Computed values

compound; case; method; remark; line resistance relative to a Cu line with a 1 nm liner, 10 nm wide trench; line resistance relative to a Cu line with a 1 nm liner, 20 nm wide trench; line resistance relative to a Cu line with a 1 nm liner, 50 nm wide trench
polycrystalline MnP-prototype NiSi wire with a 1-nm nonconductive liner; trench twice as deep as wide, 295 K, diffuse walls, grains as long as the conductor is wide; r2SCAN + a Boltzmann-Landauer line model; "not checked against measurements; some of the line model's inputs missed their lab checks; the comparison may favor copper; the grain boundaries' resistance may not be converged; the grain boundaries' resistance may depend on the cell"; 4.89; 4.92; 5.12